First-principles data

Calculations on Sc2Nb2AuAg (P1, no. 1) (P1 site ordering) with optB86b-vdW (remark: doubtful: it includes the strain energy of another functional's geometry) yield an energy relative to the Cm ordering of -0.038 meV atom⁻¹.
With DFT-LDA, we obtain for ordered Ga0.5Al0.5As (Pm, no. 6) (remark: doubtful: it includes the strain energy of another functional's geometry) an energy relative to the Cm ordering of 0.420 meV atom⁻¹.
Calculations on In5NP3As (Cc) (Cc order with 47% unlike pairs) with DFT (PBEsol) (remark: doubtful: it includes the strain energy of another functional's geometry) yield an energy relative to the Cm ordering of 0.045 meV atom⁻¹.
Calculations on GeSiN2O (P1, no. 1) (P1-type order, 62% pairs of dissimilar atoms) with DFT (PBE) yield an energy relative to the Cm ordering of -4.964 meV atom⁻¹.